DFT results

At the r²SCAN+U level, CsFeGeO4 (P321, #150) shows an energy of formation of -1.8 eV per atom.
At the r²SCAN+U level, Cs4CoSiO6 (Amm2, #38) shows an energy of formation of -1.9 eV per atom.